First-principles data

When the thallium copper iron oxide TlCuFe₂O₄ (C2/m) is calculated with r²SCAN, the density is 5.70 g/cm³ and the cohesive energy is 4.57 eV/atom.
When ScTh₂PS₄ (Pmc2₁) is calculated with r²SCAN, the density is 6.27 g/cm³ and the cohesive energy is 5.96 eV/atom.
We ran r2SCAN+rVV10 on OsO₂F (P2₁2₁2₁) and found that its theoretical band gap is 0.31 eV.
When ordered Cs₀.₅Rb₀.₅I (R3̄m) is calculated with GGA-PBE, the volume is 56.4 Å³/atom.
When Ca3La2Tl3 (P63/mcm) is calculated with GGA-PBE, the density is 6.13 g/cm³, the energy above competing phases is 20 meV/atom, the cohesive energy is 2.88 eV/atom and the states at Fermi level is 1.19 per eV per atom.
When the samarium manganese iron oxide Sm₂MnFeO₆ (P2₁/c) is calculated with r2SCAN+U (remark: 4f levels left out), the theoretical least direct gap is 1.34 eV.
When the mercury chromium oxide Hg₃CrO₆ (P1̄) (spin-restricted) is calculated with r2SCAN+rVV10, the formation energy is -1.03 eV/atom.
We ran r²SCAN on the gadolinium tungsten beryllium boride GdW₂BeB₅ (P6₃/mmc) and found that its bulk modulus is 249 GPa.
We ran r²SCAN on B₄H₄S₆ (P1) and found that its volume is 19.2 Å³/atom.
We ran the learned potential PET-MAD, at its own relaxed structure and not DFT's on the zirconium mercury fluoride Zr₅HgF₂ (P3m1) and found that its volume in a learned potential, at its own relaxed structure is 19.82 Å³ per atom, its formation energy in a learned potential, at its own relaxed structures is -1.225 eV per atom and its energy above rivals in a learned potential, at its own relaxed structures is 135 meV per atom.
We ran r²SCAN on Mn3InCr2O9 (P63cm) and found that its density is 5.54 g/cm³ and its cohesive energy is 5.07 eV/atom.
We ran r2SCAN+rVV10 on Ba₂H₂B₂O₅(OH)₂ (C2) and found that its formation energy is -2.18 eV/atom.